formula, symmetry, case, theory, remark, result, measured
AlNiLa, P6̄2m, "(0001) biaxial strain, ε = +1.6%", PET-OMAD-S (machine-learned potential), -, "energy relative to the unstrained cell 3.060 meV/atom; mean in-plane stress, positive in tension 1.763 GPa", -
YbFCl, P4/nmm, -, Hartree-Fock, 4f levels left out, median energy of the optical transitions 20.54 eV, -
PdPtZr₂, P2₁/m, -, v2-sregTM, -, calculated band gap 0.0 eV, -
mu-Co₇Nb₆, -, uniaxial strain ε = -2% along [0001], PBEsol+DMFT, -, largest lasting moment of a d shell in the paramagnet 0.459 μB; largest instantaneous moment of a d shell 1.750 μB; mass enhancement of the quasiparticles 1.336, -
ZrSeS₄, P2/m, -, RS-DDH, -, calculated smallest direct gap 1.477 eV, -
HfZnCuLiS₄, P222, uniaxial strain ε = +2% along [010], HSE, -, mean electron effective mass 0.50 m_e, -
Pb₄AtI₇, Cm, -, r²SCAN+rVV10, -, volume 43 Å³/atom, -
Mn6FeInO2, Fm-3m, "-3.6% biaxial strain in the (001) plane, other dimensions held", GGA-PBEsol, -, calculated band gap 0.0 eV, -
Ti2MnPd2CoAl2, P-4m2, -, HISS, -, calculated band gap 0.0 eV, -
AlCo₃Rh₃Ta, Amm2, sheared by +0.75% between the [001] and [010] axes, HSE, -, calculated band gap 0.0 eV, -
GaBAs₂, R3m, -, r²SCAN, -, formation energy -0.1 eV/atom, -
BaAgInGa2, Imm2, -, GGA-PBEsol, -, volume 24 Å³/atom, -
ordered YZrSe₁.₅S₁.₅, Pm, -, HSE, -, volume 26 Å³/atom, -
Mn₂Ge, P6₃/mmc, "(0001) biaxial strain, ε = +0.75%", CHGNet 0.3.0 (machine-learned potential), -, volume 13 Å³/atom, -
RhIrMoAl, Pmmm, -, OFR2, -, density of states within about 0.2 eV of the Fermi level 1.031 states/eV per atom; mean Fermi velocity 3.197 10⁵ m/s, -
Ni₂MoNbTi₄, P4/mmm, -, GGA-PBEsol, -, lowest optical phonon at the zone centre (negative if imaginary) 86.61 cm⁻¹, -
SnCa₆Sr₆Si₅, P6̄, "(0001) biaxial strain, ε = +0.75%", vdW-DF3-opt2, -, "energy relative to the unstrained cell 0.776 meV/atom; mean in-plane stress, positive in tension 0.552 GPa", -
Fe2Hf3Si4, C2/m, -, PET-OMat-S (machine-learned potential), -, volume 15 Å³/atom, -
alpha-cristobalite SiO₂, P4₁2₁2, -, HSE, -, lattice constant a 5.064 Å; lattice constant c 7.077 Å; density 2.199 g/cm³; mean distance to the nearest neighbour 1.609 Å, "a = 4.97, c = 6.92 Å (α cristobalite), density 2.26 g/cm³ (cristobalite, X-ray density, phase in fly ash sintered at 1200 C, X-ray diffraction)"
Hf₅P₄, I4/m, -, r²SCAN, -, volume 21 Å³/atom, -
Zn₂PN₃, Cmc2₁, "(001) biaxial strain, ε = +1%", r²SCAN, -, calculated smallest direct gap 3.853 eV, -
Al₄Mo₃, I4/mmm, in the Fe₃Al₄ lattice, AM05, -, density of states within about 0.2 eV of the Fermi level 0.659 states/eV per atom, -
CuTiZr, Cmmm, -, r²SCAN, without LO-TO splitting, highest zone-center phonon frequency 254 cm-1, -
ordered Hf₀.₂₅Zr₀.₂₅Ti₀.₅NbGe, Amm2, pressurized to 4 GPa, r²SCAN, -, lattice constant a 5.343 Å; lattice constant b 5.353 Å; lattice constant c 14.51 Å; density 8.226 g/cm³; mean distance to the nearest neighbour 2.673 Å; shortest distance from Zr to its first shell of neighbours 2.662 Å, -